Computed values

amorphous InGaZnO4 of low density (5.24 g/cm³), O atom (bonded to 3 In and 1 Ga; 3.19 Å from the defect) at an O vacancy (charge 0; the missing O was bonded to 1 In, 1 Ga and 1 Zn; nearest metals Zn at 1.6 Å, Ga at 1.8 Å, In at 2.5 Å, Zn at 2.6 Å and In at 3.1 Å) by LAK on r2SCAN geometries (remark: such values missed their lab check; a learned potential made the glass) -> ¹⁷O quadrupole coupling C_Q (eQV_zz/h) -3.73 MHz